First-principles data

| compound | symmetry | system | functional | remark | density of states within about 0.2 eV of the Fermi energy [states/eV per atom] |
|---|---|---|---|---|---|
| ScIrGa2 | - | (110)-cut slab, slab thickness of about 8 Å, indexed in the ordered cell, Sc atoms nearest the surface replaced with Hf | mBEEF | - | 0.479 |
| TiTaMo4 | Cmmm | (010) surface, 4.8 Å film | DFT (PBEsol) | doubtful | 1.933 |